Simulation summary

We ran r2SCAN+rVV10 on the reaction PH2C(CH3)3(g) → PHC(CH3)3* + H* (dissociative adsorption; PHC(CH3)3 goes to the Ga atom and H to the As atom) at the two atoms of one dimer (bare Ga and bare As) on clean GaAs(001)-c(4×4)α surface (the dimer is the middle one of its block, 1.28 nm² cell) and found that its interatomic distance of the newly created P-Ga bond in the reaction product is 2.32 Å and its interatomic distance of the newly created H-As bond in the reaction product is 1.51 Å.